| Compound | Symmetry | Functional | Energy above hull [meV/atom] | Density [g/cm³] |
|---|---|---|---|---|
| CoCrMnO4 | #91 | r²SCAN+U | 18 | 5.16 |